DFT results

With DFT-r2SCAN, we obtain for an O atom (bonded to 2 In and 2 Ga; to 2 In and 1 Ga without the defect; 3.65 Å from the defect) at an O vacancy (charge +2; the missing O was bonded to 2 In and 1 Ga; nearest metals Ga at 1.7 Å, In at 2.1 Å, In at 2.3 Å, In at 3.2 Å and Ga at 3.3 Å) in amorphous indium gallium zinc oxide with an atomic ratio of In:Ga:Zn = 3:1:1 (remark: not checked against measurements; a learned potential made the glass; without the cell's charged background, about 0.2 eV higher per unit of positive charge; with the core hole its sign may differ) an initial-state chemical shift of the O 1s binding energy from its mean in the defect-free film of 0.52 eV and a ΔE_B(O 1s, initial state) with respect to the same site in the defect-free cell of -0.02 eV.
With DFT-r2SCAN, we obtain for an O atom (bonded to 2 In, 1 Ga and 1 Zn; 3.54 Å from the defect) at an O vacancy (charge +2; the missing O was bonded to 3 Ga; nearest metals Ga at 2.4 Å, Ga at 2.7 Å, Ga at 2.9 Å, Ga at 3.3 Å and Ga at 3.5 Å) in amorphous In-Ga-Zn oxide (In:Ga:Zn = 1:4:1) (remark: not checked against measurements; a learned potential made the glass; without the cell's charged background, about 0.2 eV higher per unit of positive charge; with the core hole its sign may differ) an initial-state chemical shift of the O 1s binding energy from its mean in the defect-free film of 0.32 eV and a ΔE_B(O 1s, initial state) with respect to the same site in the defect-free cell of 0.03 eV.
Calculations on an O atom (bonded to 2 In and 2 Zn; 3.16 Å from the defect) at interstitial H (charge -1; as a hydroxyl; nearest metals Zn at 2.5 Å, Zn at 2.6 Å, Zn at 2.7 Å, Zn at 2.8 Å and Zn at 2.9 Å) in a-InZnO (In:Zn = 1:2) with DFT-r2SCAN (remark: not checked against measurements; a learned potential made the glass; it may ionize in a larger cell; metals trap two of the electrons, and in HSE06 such forms are almost never as stable as charge +1; includes a lasting rearrangement of the glass; without the cell's charged background, about 0.2 eV higher per unit of positive charge; with the core hole its sign may differ) yield an initial-state chemical shift of the O 1s binding energy from its mean in the defect-free film of -0.41 eV and a ΔE_B(O 1s, initial state) with respect to the same site in the defect-free cell of 0.06 eV.
Calculations on an O atom (bonded to 1 Ga and 2 Zn; 2.58 Å from the defect) at an O vacancy holding one H (charge -1; as H on metal; the missing O was bonded to 1 Ga and 3 Zn; nearest metals Ga at 1.6 Å, Zn at 1.7 Å, Zn at 2.1 Å, Zn at 2.2 Å and Zn at 3.0 Å) in a-GaZnO (Ga:Zn = 1:5) with DFT-r2SCAN (remark: not checked against measurements; a learned potential made the glass; it may ionize in a larger cell; metals trap two of the electrons, and in HSE06 such forms are almost never as stable as charge +1; without the cell's charged background, about 0.2 eV higher per unit of positive charge; with the core hole its sign may differ) yield an initial-state chemical shift of the O 1s binding energy from its mean in the defect-free film of -0.41 eV and a ΔE_B(O 1s, initial state) with respect to the same site in the defect-free cell of -0.18 eV.